NaCuO in I4/mmm, no. 139
functional: hybrid DFT (HSE06)
calculated E_g^dir: 2.81 eV

LiCuZrS3 in Cmc21, no. 36
functional: r2SCAN+rVV10
net magnetic moment μ: 0.00 μ_B/atom

CdTlSb in P4/nmm, no. 129
functional: DFT (r2SCAN)
net magnetic moment μ: 0.00 μ_B/atom

Ac2O2Te in Amm2, no. 38
functional: DD-r2SCANH with spin-orbit coupling
offset of the lowest direct gap above the band gap computed with DD-r²SCANH: 0.17 eV